DFT results

MS-PBEl predicts that a (0 1 0)-oriented surface of CoGa₂ (space group Cmcm, No. 63) (12.6-Å-thick slab) has an electronic density of states near the Fermi level (within about 0.2 eV) of 0.379 states/eV per atom.
r2SCAN+SOC predicts that a (1 0 0)-oriented surface of Ga₂HfZr₂ (space group P4/mbm, No. 127) (3.6-Å-thick slab) has a work function φ of 3.8 eV.
DFT-r2SCAN predicts that a (0 0 1)-oriented surface of NiSe (space group P4₂/mnm, No. 136) (10.7-Å-thick slab) has an E_surf of 0.8 J m⁻².
r2SCAN+D4 predicts that B₂GaP₂Sb (space group P3m1, No. 156) (remark: doubtful: it includes the strain energy of another functional's geometry) has a formation enthalpy of 0.0 eV/atom.